First-principles data

When the reaction 1/2 [RhCl(CO)2]2(g) + 1/2 [AlCl3]2(g) + 2 H2(g) → RhAl(s) + 2 CO(g) + 4 HCl(g) is calculated with r2SCAN+rVV10//rev-vdW-DF2 (remark: this method missed its lab check, putting depositions too far uphill), the reaction Gibbs energy at 400 °C with all gaseous species at partial pressures of 1 bar is 0.34 eV.